Simulation summary

Fe2Pt5Ge [Pbam], point defect Al_Ge, 1/4 substitution by PBEsol -> lattice parameter a 5.423 Å, b-axis length 10.67 Å, unit-cell edge length c 3.928 Å, average distance from the impurity site to the 12 nearest atoms 2.711 Å, volumetric strain based on volume per atom -0.210 %
Sc6ZrSe8 [I4/mmm] by r²SCAN -> lattice parameter a 7.677 Å, unit-cell edge length c 10.86 Å
Au8Sn [I4/mmm] by r²SCAN (remark: doubtful: the k-mesh, or the interpolation on it, may be too coarse) -> lattice parameter a 8.918 Å, unit-cell edge length c 4.102 Å
In7Sn2 [P-31m], point defect Sb_Sn, 1/6 substitution by r²SCAN -> lattice parameter a 5.731 Å, unit-cell edge length c 8.453 Å, average distance from the impurity site to the 12 nearest atoms 3.349 Å, volumetric strain based on volume per atom 0.348 %